Simulation summary

m-zirconia, Cl incorporated on the O sublattice (Cl_{O}), charge 0, spin 1/2, on the O site with 3 Zr at a mean 2.09 Å, about C1 symmetry, nucleus: Zr with 7 O at 2.06 to 2.30 Å, 5.58 Å from the atom with the most spin
functional: PBEsol on HSE06 geometries
remark: hardly checked against measurements for such a metal; much of the isotropic part may be the PAW potential's error; the isotropic part is numerically unsure by about 3 MHz; the orbital term is left out, and may be large; the isotropic part lacks core polarization
isotropic ⁹¹Zr HFCC: -6.26 MHz